SrPd2Ga in P6_3/mmc, neutral V_Sr defect, simulation box of 32 atoms by HSE06 => density of states within about 0.4 eV of the Fermi energy 0.368 states/eV per atom
MnCoPtNi in Pmmm, Al_Pt defect, 1/8 substitution by r2SCAN => density of states within about 0.4 eV of the Fermi energy 0.587 states/eV per atom, DOS spin polarization near EF -41.22 %, largest single-site spin moment (m_max) 3.828 Bohr magnetons
ordered Zr0.5Ti0.5Au3 in C2/m by LDA => density of states within about 0.4 eV of the Fermi energy 0.634 states/eV per atom
GdNiO3 in R-3c, N substituting for O, 16.7% N by PBEsol+U => density of states within about 0.4 eV of the Fermi energy 0.478 states/eV per atom, DOS spin polarization near EF -0.28 %, net spin magnetic moment per cell 14.03 Bohr magnetons, largest single-site spin moment (m_max) 6.854 Bohr magnetons